Calculations on InNi$_{2}$Te [Pbcm] with PET-OMat-S (machine-learned potential) (remark: without LO-TO splitting) yield a highest Γ-point phonon frequency of 247 cm⁻¹.
With PET-OMat-S (machine-learned potential), we obtain for LaGaSe2 [Pmc21] (remark: without LO-TO splitting) a highest Γ-point phonon frequency of 207 cm⁻¹.
With PET-OMat-S (machine-learned potential), we obtain for CoPTe [P2$_{1}$3] (remark: without LO-TO splitting) a highest Γ-point phonon frequency of 361 cm⁻¹.
Calculations on Sc2Cu2Sn [P4/mbm] with DFT (PBEsol) (remark: without LO-TO splitting) yield a highest Γ-point phonon frequency of 255 cm⁻¹.
Calculations on Ti2NbAl9 [Immm] with PET-MAD-S 1.6 (machine-learned potential) (remark: without LO-TO splitting) yield a highest Γ-point phonon frequency of 347 cm⁻¹.
Calculations on Cd$_{3}$MgS$_{2}$Se$_{2}$ [R3m] with DFT (PBEsol) (remark: without LO-TO splitting) yield a highest Γ-point phonon frequency of 312 cm⁻¹.
Calculations on Zr$_{8}$Sc [P6/mmm] with PET-MAD-S 1.6 (machine-learned potential) (remark: without LO-TO splitting) yield a highest Γ-point phonon frequency of 184 cm⁻¹.
Calculations on CoCr$_{2}$ [I4/mmm] with MEAM (force field) (remark: doubtful: it relaxed to a cell whose proportions differ from the given one's by over 8%; without LO-TO splitting) yield a highest Γ-point phonon frequency of 183 cm⁻¹.
Calculations on Al$_{4}$Ru$_{5}$W [P4/mmm] with DFT (PBEsol) (remark: without LO-TO splitting) yield a highest Γ-point phonon frequency of 347 cm⁻¹.
Calculations on SrCaGe [F-43m] with PET-OMat-S+D3(BJ) (machine-learned potential) (remark: without LO-TO splitting) yield a highest Γ-point phonon frequency of 160 cm⁻¹.
With DFT (PBEsol), we obtain for Zr$_{2}$Mn$_{2}$CGe$_{2}$ [I4/mmm] (remark: without LO-TO splitting) a highest Γ-point phonon frequency of 645 cm⁻¹.
Calculations on Cu$_{5}$CoTi$_{6}$ [C2/m] with DFT (PBEsol) (remark: without LO-TO splitting) yield a highest Γ-point phonon frequency of 279 cm⁻¹.